Calculated properties

Task: estimate the ωB97M-V//ωB97X-D3(BJ) result for gaseous Cu(CH3CH(CH3)NC(CH3)NC(CH3)CH3).
Answer: 2S + 1 of the lowest-energy spin state 2

Q: What does ωB97M-V//ωB97X-D3(BJ) give for gaseous Ru(CO)3(NMe3)⁺ (cation of: tricarbonyl(trimethylamine)ruthenium)?
A: The ground-state 2S + 1 value is 2.

Q: What does ωB97M-V//ωB97X-D3(BJ) give for gaseous CF3CO⁻ (anion of: trifluoroacetyl radical)?
A: The ground-state 2S + 1 value is 1.

Task: estimate the ωB97M-V//PBE0-D3(BJ) result for gaseous FeF (remark: a ground state's spin is unsure).
Answer: spin multiplicity of the lowest-energy spin state 6